| Crystal | Symmetry | Case | Method | Remark | Result | experimental value |
|---|---|---|---|---|---|---|
| ScNbO4 (scandium niobate) | Cmmm | uniaxially strained by +1.6% along [100], zero transverse strain | HLE16 | - | m_h* (harmonic average over directions) 2.833 m_0 | - |
| BiYbO4 | I41/amd | at the lattice parameters of YbVO4 | r²SCAN | 4f levels left out | m_h* (harmonic average over directions) 0.380 m_0 | - |
| Ga2AlPAs2 | P3m1 | at 3 GPa | r²SCAN | - | m_h* (harmonic average over directions) 0.212 m_0 | - |
| Cd2HgZnS4 | Pm | +1.5% biaxial strain in the (001) plane | r²SCAN | - | m_h* (harmonic average over directions) 0.386 m_0; energy difference ΔE with respect to the unstrained lattice 2.839 meV atom⁻¹; average in-plane stress (tensile positive) 1.327 GPa | - |
| Se2S | P21 | - | rev-vdW-DF2 | doubtful | m_h* (harmonic average over directions) 1.079 m_0 | - |
| CuLa2LiO2S2 | P-4m2 | - | GGA-PBEsol | - | m_h* (harmonic average over directions) 0.726 m_0; Hill-averaged shear modulus G_H 46.33 GPa; E_VRH 117.4 GPa; elastic stiffness coefficient c11 175.3 GPa; elastic stiffness coefficient c12 42.90 GPa | - |
| SrBiO3 | P21/c | -1.5% biaxial strain in the (010) plane | GGA-PBEsol | doubtful | m_h* (harmonic average over directions) 0.926 m_0 | - |
| Sc2Ga4AlInO12 | C2 | -2% uniaxial strain along [100] | GGA-PBEsol | doubtful | m_h* (harmonic average over directions) 2.421 m_0 | - |
| C2HgN2S2 | C2/m | - | r2SCAN+D4 | - | m_h* (harmonic average over directions) 1.059 m_0 | - |
| alpha-tin selenide | - | under +3.6% shear between [100] and [010] | r2SCAN+rVV10 | - | m_h* (harmonic average over directions) 0.317 m_0; median of the energy distribution of optical transitions 3.121 eV; energy difference ΔE with respect to the unstrained lattice 1.825 meV atom⁻¹; tangential stress 0.594 GPa | unstrained SnSe (orthorhombic, distorted NaCl, Pnma): hole mass 0.15 m_e |
| ScGe2BiTe5 | P3m1 | (0001)-plane biaxial strain: -1% | rev-vdW-DF2 | - | m_h* (harmonic average over directions) 0.186 m_0; energy difference ΔE with respect to the unstrained lattice 1.553 meV atom⁻¹; average in-plane stress (tensile positive) -0.810 GPa | - |
| GaLaN2 | P3121 | uniaxial [0001] strain of -1.2% | TASK | - | m_h* (harmonic average over directions) 1.241 m_0 | - |
| C18H4Br4N4S4 | P-1 | - | HSE06+D3(BJ) | doubtful | m_h* (harmonic average over directions) 1.663 m_0 | - |
| Be2SrNa2F8 | R-3m | - | r²SCAN | doubtful | m_h* (harmonic average over directions) 4.140 m_0 | - |
| TaYN2O | P4mm | - | TASK | doubtful | m_h* (harmonic average over directions) 0.634 m_0 | - |
| ZnLuAlTe4 | I-4 | - | BEEF-vdW | - | m_h* (harmonic average over directions) 1.641 m_0 | - |
| C6H6Se4 | P21 | - | DFT-LDA | doubtful | m_h* (harmonic average over directions) 2.121 m_0 | - |
| Zr2SnSrO6 | R3 | - | GGA-PBEsol | - | m_h* (harmonic average over directions) 1.473 m_0 | - |
| SbAlBr6 | C2/m | - | vdW-DF-C09 | doubtful | m_h* (harmonic average over directions) 2.002 m_0 | - |
| CaBiSe2Br | C2/m | - | r²SCAN | - | m_h* (harmonic average over directions) 1.776 m_0 | - |
| Tl2TeO2F4 | I4/m | - | r²SCAN | - | m_h* (harmonic average over directions) 1.325 m_0; elastic stiffness coefficient c11 31.31 GPa; elastic stiffness coefficient c12 18.66 GPa; elastic stiffness coefficient c13 18.97 GPa; elastic stiffness coefficient c33 33.97 GPa | - |
| LaAlP2O6 | R-3m | at 5 GPa | r2SCAN+D4 | doubtful | m_h* (harmonic average over directions) 2.836 m_0 | - |
| beta-yttrium fluorosulfide | - | - | GGA-PBEsol | - | m_h* (harmonic average over directions) 0.586 m_0 | - |
| Sn4S3Se | Amm2 | - | rev-vdW-DF2 | - | m_h* (harmonic average over directions) 0.113 m_0 | - |
| Al2TeO6 | P-31m | (11-20)-plane biaxial strain: -1.5% | DFT-LDA | - | m_h* (harmonic average over directions) 0.941 m_0 | - |
| Ta2Sr3O8 | R-3m | uniaxial [1-100] strain of -2% | r²SCAN | doubtful: the cells may differ in a second way, such as a distortion that only some of them made, so their differences needn't come from the stated change | m_h* (harmonic average over directions) 2.268 m_0; energy difference ΔE with respect to the unstrained lattice 1.652 meV atom⁻¹; stress along the uniaxial loading direction (positive for tension) -1.517 GPa | - |
| half-Heusler NiTiGe | - | - | SCAN | - | m_h* (harmonic average over directions) 0.804 m_0 | - |
| GaLuO3 | C2/m | - | r²SCAN | doubtful | m_h* (harmonic average over directions) 1.367 m_0 | - |
| Li2CuCl3 | I4/mmm | - | TASK | - | m_h* (harmonic average over directions) 1.072 m_0 | - |
| BaSr2MgTe4 | P2/m | - | MS-PBEl | - | m_h* (harmonic average over directions) 0.383 m_0 | - |
| Hg4Mg3STe6 | R3m | - | r²SCAN | - | m_h* (harmonic average over directions) 0.140 m_0 | - |
| Zn2Cd2SeTe3 | Fmm2 | - | GGA-PBEsol | - | m_h* (harmonic average over directions) 0.155 m_0 | - |